Calculated properties

Calculations on LiMg4Pd4GeSb3 (R3m) (wavelength: 633, thickness: 10) with PBEsol, from the optical spectrum yield a Drude plasma frequency of 4.82 eV. Calculations on Ga$_2$CuLi (Fm$\bar{3}$m, No. 225) with r2SCAN+rVV10, from the optical spectrum yield a Drude plasma frequency of 8.03 eV.